First-principles data

With ωB97M-V/SMD//B3LYP-D4, we obtain for HF-induced Si–C bond scission in Si(OH)3–CH3 (low-k OSG cluster model) in water (6 extra explicit H2O, [etchant] = 1 M, associative pathway) (remark: this method missed its lab check; the change with temperature is unreliable) a maximum Gibbs energy rise from the reactants or any minimum to a later transition state at 80 °C of 175.4 kJ/mol and a log10 of the Eyring rate constant per bond (s⁻¹) at 80 °C and 1 M etchant of -13.1. Calculations on the Si–C cleavage reaction of Si(OH)3-CH2SiH3 (a cluster modeling SiC or SiCO) with HF in water (with 6 extra water molecules treated explicitly, 1 mol L⁻¹ etchant, via a dissociative pathway) with ωB97M-V/SMD//B3LYP-D4 (remark: this method missed its lab check; the change with temperature is unreliable) yield a maximum Gibbs energy rise from the reactants or any minimum to a later transition state at 80 °C of 171.0 kJ/mol and a log10 of the Eyring rate constant per bond (s⁻¹) at 80 °C and 1 M etchant of -12.4. Calculations on Si–N bond cleavage in the silicon nitride cluster model Si(NHSiH3)2(NH2)-NH2 by F⁻ with NH4⁺ in aqueous solution (3 additional explicit water molecules, 1 M preassociated etchant, associative pathway) with ωB97M-V/SMD//B3LYP-D4 (remark: this method missed its lab check; the change with temperature is unreliable; ωB97M-V's Si-N barriers are far below those from measured etch rates) yield a maximum Gibbs energy rise from the reactants or any minimum to a later transition state at 80 °C of 52.6 kJ/mol and a log10 of the per-bond transition state theory rate in s⁻¹ at 80 °C with 1 M preformed etchant complex of 5.1. Calculations on the aqueous oxidation of the Ge-Si bond of Ge(SiH3)2(OH)-SiH3 (a cluster model of SiGe) by H2O2 with HCl (3 further explicit waters, etchant at 1 mol/L, its parts already together, multistep oxidation) with ωB97M-V/SMD//B3LYP-D4 (remark: this method missed its lab check; the change with temperature is unreliable; ωB97M-V's barriers for Ge and SiGe are far above those from measured etch rates) yield a maximum Gibbs energy rise from the reactants or any minimum to a later transition state at 80 °C of 92.4 kJ/mol and a log10 of the per-bond transition state theory rate in s⁻¹ at 80 °C with 1 M preformed etchant complex of -0.8. With ωB97M-V/SMD//B3LYP-D4, we obtain for the aqueous oxidation of the Si-Ge bond of SiH(OH)2-GeH3 (a cluster model of SiGe) by ClO⁻ (3 further explicit waters, etchant at 1 mol/L, multistep oxidation) (remark: this method missed its lab check; the change with temperature is unreliable; only the oxidant's O transfer was searched, and its Cl transfer may be much faster; ωB97M-V's barriers for Ge and SiGe are far above those from measured etch rates) a maximum Gibbs energy rise from the reactants or any minimum to a later transition state at 80 °C of 45.4 kJ/mol and a log10 of the Eyring rate constant per bond (s⁻¹) at 80 °C and 1 M etchant of 6.2. With ωB97M-V/SMD//B3LYP-D4, we obtain for the cleavage of the Ge-H bond of GeH(SiH3)2-H (a cluster model of SiGe) by OH⁻ with N(CH3)4⁺ in aqueous solution (extra explicit H2O: 3, etchant: 1 mol/L, preassociated, pathway: direct, no adduct) (remark: this method missed its lab check; the change with temperature is unreliable; rough, as its top isn't a saddle; ωB97M-V's barriers for Ge and SiGe are far above those from measured etch rates) a maximum Gibbs energy rise from the reactants or any minimum to a later transition state at 80 °C of 133.3 kJ/mol and a log10 of the per-bond transition state theory rate in s⁻¹ at 80 °C with 1 M preformed etchant complex of -6.9. Calculations on aqueous-phase silicon–oxygen bond scission by H2PO4⁻ in silicon oxynitride modeled as the Si(NH2)3-OSiH3 cluster (3 extra explicit H2O, [etchant] = 1 M, associative pathway) with ωB97M-V/SMD//B3LYP-D4 (remark: this method missed its lab check; the change with temperature is unreliable; probably overstates the barrier, as another protonated group would leave first) yield a maximum Gibbs energy rise from the reactants or any minimum to a later transition state at 80 °C of 97.8 kJ/mol, a log10 of the Eyring rate constant per bond (s⁻¹) at 80 °C and 1 M etchant of -1.6, a maximum Gibbs energy rise from the reactants or any minimum to a later transition state at 160 °C of 97.0 kJ/mol and a log10 of the Eyring rate constant per bond (s⁻¹) at 160 °C and 1 M etchant of 1.3.